Calculated properties

DFT-PBEsol predicts that Nb₂P (space group Pnma, #62) has a heat of formation of -0.89 eV per atom. DFT (LDA) gives MnCo₃Fe₂Ni₂ (space group P4̄m2, #115) (remark: not the ground state; doubtful) a heat of formation of -0.01 eV per atom. DFT-PBEsol gives strontium zirconium selenide (space group Pnma, #62) ([001] axis strained by +1%, remaining dimensions unchanged) (remark: doubtful: the gap is so narrow that the bands may be inverted) an electron effective mass m* of 0.45 m₀. DFT-PBEsol gives Co7Ni2Cu (space group P3m1) (-2.4% uniaxial strain along [0001]) a mean atomic volume of 10.3 Å³/atom. SCAN+rVV10 gives BiNi₈CuSn₂ (space group P3m1, #156) a DOS within ~0.4 eV of EF of 0.730 states/eV per atom. OFR2 gives Y₃Co₂Sn₃ (space group C2/m, #12) ((001) biaxial strain, ε = -2.25%) a DOS within ~0.2 eV of EF of 0.655 states/eV per atom. PBEsol+DMFT predicts that Cr₃Fe₅ (space group Cmmm, #65) ((001) biaxial strain, ε = -1%) has a computed band gap Eg of 0.00 eV. PET-MAD-S 1.6 (machine-learned potential) predicts that MgZrPd₂ (space group P4/mmm, #123) has a heat of formation of -0.69 eV per atom. DFT-r2SCAN predicts that Mn₂NbB₄ (space group Immm, #71) has a magnetization M of 0.63 μ_B/atom. LDA (VWN) predicts that AuPb (space group P21/m) has a DOS within ~0.2 eV of EF of 0.411 states/eV per atom and a ⟨vF⟩ of 9.616 10⁵ m/s. DFT-PBEsol predicts that AgScSe₂ (space group Ama2, #40) has a heat of formation of -0.89 eV per atom. DFT-r2SCAN gives Ba₂NbSnO₆ (space group P4/mmm, #123) a mean atomic volume of 14.1 Å³/atom. SevenNet-0 (machine-learned potential) gives Ni₅B₂ (space group Cmmm, #65) a mean atomic volume of 9.3 Å³/atom. DFT-HSE06 predicts that half-Heusler TiNiGe (space group F-43m) has an electron effective mass m* of 0.64 m₀. DFT-r2SCAN gives NiAu₈In₅ (space group Amm2, #38) a heat of formation of -0.10 eV per atom. DFT-PBEsol gives W2Ir3Co3 (space group P-6m2) (-1.5% biaxial strain in the (11-20) plane) a lattice strain Δd/d0 of the (112̄0) planes of 1.174 %.